Calculated properties

HSE06 gives a Hf_{Al}-Hf_{Al} pair in rhombohedral lanthanum aluminate in R-3c, rhombohedral (remark: the host may rearrange around Hf_Al–Hf_Al(0)) a metastable E(+1/0) - E_VBM of 4.59 eV and a metastable E_CBM - E(+1/0) of 0.87 eV.